Q: What does LAK on r2SCAN geometries give for an O atom (bonded to 3 Ga at 1.86 to 1.89 Å) in underdense amorphous InGaZnO₄ of density 5.53 g/cm³ (defect-free quenched configuration #6) (remark: such values missed their lab check; a learned potential made the glass)?
A: The ¹⁷O quadrupolar coupling constant C_Q is 5.11 MHz.